First-principles data

* IrPt3Ni4Si8 [Pm]: GGA-PBE (remark: doubtful: it includes the strain energy of another functional's geometry) ΔEf -0.5 eV per atom
* MnFe₂Al [I4/mmm, No. 139]: GGA-PBEsol (remark: doubtful) ΔEf -0.2 eV per atom
* La₂ScBiO₆ [R3, No. 146]: GGA-PBEsol ΔEf -3.0 eV per atom
* strontium nitride iodide [R-3m, No. 166]: r2SCAN meta-GGA ΔEf -1.4 eV per atom
* VW₃ [Cmmm, No. 65]: PET-OMAD-S (machine-learned potential) ΔEf 0.0 eV per atom
* Mg2GeSiO6 [R3]: LAK (remark: doubtful: it includes the strain energy of another functional's geometry) ΔEf -2.7 eV per atom
* GST124 [R3m, No. 160]: rVV10 ΔEf -0.1 eV per atom; vs measured: GeSb2Te4 (layered tetradymite-like, R-3m): formation enthalpy -79.14 kJ/mol (298 K, silver-saturated, extrapolated from 455-505 K, EMF of galvanic cells)
* Hf₃TiCN₃ [I4mm, No. 107]: GGA-PBE ΔEf -1.5 eV per atom
* SnSi₂O₆ [C2, No. 5]: SCAN (remark: doubtful: it includes the strain energy of another functional's geometry) ΔEf -2.5 eV per atom
* CuVS₂ [P-3m1, No. 164]: r2SCAN meta-GGA (remark: not the ground state) ΔEf -0.8 eV per atom
* PdCuSnBi [P3m1, No. 156]: MACE-MPA-0 (machine-learned potential) ΔEf -0.2 eV per atom
* AlNi₂Cu₂ [R-3m, No. 166]: PET-OMat-S (machine-learned potential) ΔEf -0.1 eV per atom
* cubic zirconia: DFT-LDA ΔEf -3.9 eV per atom; vs measured: ZrO2 (monoclinic, P21/c): formation enthalpy -261.5 kcal/mol, or -3.78 eV/atom (298 K)
* high cristobalite (silica): GGA-PBEsol (remark: doubtful: it includes the strain energy of another functional's geometry) ΔEf -2.7 eV per atom; vs measured: formation enthalpy -216.1 kcal/mol (β-cristobalite, 298 K)
* Cd₂SnSiN₄ [Pc, No. 7]: GGA-PBEsol (remark: doubtful: it includes the strain energy of another functional's geometry) ΔEf -0.2 eV per atom
* ordered Hf₁.₅Zr₀.₅N [Amm2, No. 38]: TPSS ΔEf -1.3 eV per atom
* GaIn₂NAs₂ [I-4m2, No. 119]: r²SCAN+rVV10 (remark: doubtful: it includes the strain energy of another functional's geometry) ΔEf -0.2 eV per atom
* Cu2GeSiO6 [R3]: GGA-PBE (remark: doubtful: it includes the strain energy of another functional's geometry) ΔEf -1.3 eV per atom
* LiAuAsCl [Pmmn, No. 59]: GGA-PBEsol ΔEf -0.7 eV per atom
* GeSi₇C₇Sn [P3m1, No. 156]: GGA-PBE (remark: doubtful: it includes the strain energy of another functional's geometry) ΔEf 0.1 eV per atom
* CdHgSTe [P4/mmm]: PET-MAD-S 1.6 (machine-learned potential) ΔEf -0.3 eV per atom
* MgLaYO₄ [I4mm, No. 107]: r2SCAN meta-GGA ΔEf -3.5 eV per atom
* gamma-tungsten trioxide: GGA-PBEsol ΔEf -2.2 eV per atom; vs measured: formation enthalpy -200.84 kcal/mol (298 K)
* SnMoCl₄ [P2/m, No. 10]: DFT-LDA (remark: doubtful: it includes the strain energy of another functional's geometry) ΔEf -0.8 eV per atom
* NaLaZr₂O₆ [Cm, No. 8]: WC (remark: doubtful: it includes the strain energy of another functional's geometry) ΔEf -3.2 eV per atom
* SnNbMoSe₆ [P3m1, No. 156]: rev-vdW-DF2 ΔEf -0.5 eV per atom
* PdFe₂ [P-3m1, No. 164]: GGA-PBE ΔEf 0.1 eV per atom
* Li₂GaAlO₄ [P-3m1, No. 164]: MACE-MPA-0 (machine-learned potential) ΔEf -2.3 eV per atom
* MnVO₂S₂ [Pm, No. 6]: r2SCAN meta-GGA (remark: doubtful: it includes the strain energy of another functional's geometry) ΔEf -1.4 eV per atom
* Mo2SeTe3 [P-6m2]: rev-vdW-DF2 ΔEf -0.3 eV per atom
* SnVGe₂ [P-4m2, No. 115]: vdW-DF-cx ΔEf 0.6 eV per atom
* ordered Sn₀.₅Ge₁.₅Pb [I-4m2, No. 119]: PET-OMat-S (machine-learned potential) ΔEf 0.2 eV per atom